First-principles data

Calculations on the reaction Ti* + 2 Al(CH3)3(g) → [2 Al in Ti's place, with 2 CH3 adsorbed]* + Ti(CH3)4(g) at a top Ti atom (originally bonded to 5 O) on pristine rutile TiO2(110) (1.15 nm² cell) with RPBE//r2SCAN+rVV10 (remark: not checked against measurements; a state may be metastable; sensitive to the slab's thickness; the new atom lies far from the old one's site) yield a reaction energy of the conversion of -0.51 eV.
With r2SCAN+rVV10, we obtain for the reaction Si* + HfCl4(g) → [1 Hf in Si's place]* + SiCl4(g) at a top Si atom (originally bonded to 4 O) on amorphous SiO2 bearing 1.4 free OH groups per nm² (1.45 nm² cell) (remark: not checked against measurements; one patch of a glass that a learned potential made; the site is in a strained three-membered ring; the surface is metastable, as it has a lower form) a reaction energy of the conversion of 0.86 eV.
With HSE06-D3(BJ)//r2SCAN+rVV10, we obtain for the reaction Sn* + NbF5(g) → [1 Nb in Sn's place, with 1 F adsorbed]* + SnF4(g) at a top Sn atom (originally bonded to 5 O) on pristine rutile SnO2(110) (1.29 nm² cell) (remark: not checked against measurements; sensitive to the slab's thickness) a reaction energy of the conversion of 0.61 eV.
With ωB97M-V//r2SCAN+rVV10, we obtain for the reaction Ni* + BCl3(g) → [1 B in Ni's place, with 1 Cl adsorbed]* + NiCl2(g) at a top Ni atom (originally bonded to 5 O) on NiO (100) surface, no adsorbates (1.38 nm² cell) (remark: not checked against measurements) a reaction energy of the conversion of 0.34 eV.
With r2SCAN+rVV10, we obtain for the reaction Cu* + BCl3(g) → [1 B in Cu's place, with 1 Cl adsorbed]* + CuCl2(g) at a top Cu atom (originally bonded to 3 O) on bare CuO(111) (1.39 nm² cell) (remark: not checked against measurements; r2SCAN+rVV10 distorts this crystal's cell) a reaction energy of the conversion of -1.41 eV.
Calculations on the reaction Zn* + WCl6(g) → [1 W in Zn's place, with 4 Cl adsorbed]* + ZnCl2(g) at a top Zn atom (originally bonded to 3 O) on pristine wurtzite ZnO(10-10) (1.34 nm² cell) with ωB97M-V//r2SCAN+rVV10 (remark: not checked against measurements; a state may be metastable) yield a reaction energy of the conversion of -6.70 eV.
With ωB97M-V//r2SCAN+rVV10, we obtain for the reaction In* + TiF4(g) → [1 Ti in In's place, with 1 F adsorbed]* + InF3(g) at a top In atom (originally bonded to 5 O) on pristine bixbyite In2O3(111) surface (1.78 nm² cell) (remark: not checked against measurements) a reaction energy of the conversion of 1.43 eV.
With r2SCAN+rVV10, we obtain for the reaction Cu* + SiF4(g) → [1 Si in Cu's place, with 3 F adsorbed]* + CuF(g) at a top Cu atom (originally bonded to 1 O) on Cu2O (111) surface, no adsorbates (1.24 nm² cell) (remark: not checked against measurements; a state may be metastable; another spin state is close in energy; its electronic state is in doubt; the new atom lies far from the old one's site) a reaction energy of the conversion of 2.83 eV.
Calculations on the reaction Ga* + TiF4(g) → [1 Ti in Ga's place, with 1 F adsorbed]* + GaF3(g) at a top Ga atom (originally bonded to 3 O) on bare β-Ga2O3(010) (1.37 nm² cell) with r2SCAN+rVV10 (remark: not checked against measurements; the surface is metastable, as it has a lower form) yield a reaction energy of the conversion of 0.06 eV.
With ωB97M-V//r2SCAN+rVV10, we obtain for the reaction Hf* + WF6(g) → [1 W in Hf's place, with 2 F adsorbed]* + HfF4(g) at a top Hf atom (originally bonded to 5 O) on bare amorphous HfO2 surface (1.19 nm² cell) (remark: not checked against measurements; one patch of a glass that a learned potential made) a reaction energy of the conversion of -2.74 eV.
With r2SCAN+rVV10, we obtain for the reaction Al* + BBr3(g) → [1 B in Al's place]* + AlBr3(g) at a top Al atom (originally bonded to 3 O) on bare (0001) face of alpha-phase Al2O3 (1.37 nm² cell) (remark: not checked against measurements) a reaction energy of the conversion of -1.92 eV.
With r2SCAN+rVV10, we obtain for the reaction Co* + NbF5(g) → [1 Nb in Co's place, with 3 F adsorbed]* + CoF2(g) at a top Co atom (originally bonded to 5 O) on CoO (100) surface, no adsorbates (1.42 nm² cell) (remark: not checked against measurements) a reaction energy of the conversion of 0.33 eV.